Simulation summary

| compound | symmetry | functional | mass density [g/cm3] | energy relative to competing phases [meV/atom] | cohesive energy [eV per atom] |
|---|---|---|---|---|---|
| TlP6Cl | Cm | r2SCAN+rVV10 | 3.78 | 54 | 3.37 |